Calculated properties

La₃Cd₂Sn₄ (space group C2/m); r²SCAN; mean distance from the Cd site to its 3 nearest neighbours: 2.801 Å
Mn₄FePtPd₄ (space group P4mm); MACE-MPA-0 (machine-learned potential) (remark: not the ground state; doubtful: it relaxed to a cell whose proportions differ from the given one's by over 8%); shear modulus (Hill average): 34.14 GPa; Young's modulus (Hill average): 94.66 GPa; elastic constant C11: 141.1 GPa; elastic constant C12: 132.2 GPa; elastic constant C13: 142.5 GPa; elastic constant C33: 167.2 GPa